With r²SCAN, we obtain for Li substituting for Ag in Zr2AgSe4 (I41/amd) (1 in 4) a substitutional energy of -2.07 eV.
Calculations on a neutral Ru_i center in Ru3Pd2Ni3Ge8 (No. 6) (32-atom cell, from the pure elements) with GGA-PBEsol yield an E_f of 2.80 eV.
Calculations on LaTlSeTe(11-20) (No. 160) (11.2 Å film) with HSE12s+SOC (remark: doubtful: it includes the strain energy of another functional's geometry) yield a surface energy γ of 0.51 J/m2.
With revTPSS, we obtain for BaBAsO5 (No. 152) a calculated maximum bandgap in the neighbourhood of the Fermi energy of 4.189 eV and a calculated ε(lowest unoccupied) − ε(highest occupied) of 4.189 eV.
With r²SCAN, we obtain for Al6Ge5 (No. 167) a calculated maximum bandgap in the neighbourhood of the Fermi energy of 0.671 eV and a calculated ε(lowest unoccupied) − ε(highest occupied) of 0.671 eV.
Calculations on TiAg2 (No. 191) with EAM (force field) yield a polycrystalline shear modulus in the Voigt-Reuss-Hill approximation of 31.45 GPa, a VRH Young's modulus of 86.54 GPa, an elastic constant C11 of 174.0 GPa, an elastic constant C12 of 101.0 GPa, an elastic constant C13 of 66.48 GPa and an elastic constant C33 of 230.5 GPa.
Calculations on Hf3Ti2Se10 (No. 12) with PET-OMAD-S (machine-learned potential) (remark: doubtful: it includes the strain energy of another functional's geometry) yield a formation enthalpy of -1.24 eV atom⁻¹.
Calculations on the (110) surface of Mg3La4Y (P4/mmm) (5.4 Å film) with HSEsol (remark: doubtful: it includes the strain energy of another functional's geometry) yield a surface energy γ of 0.84 J/m2.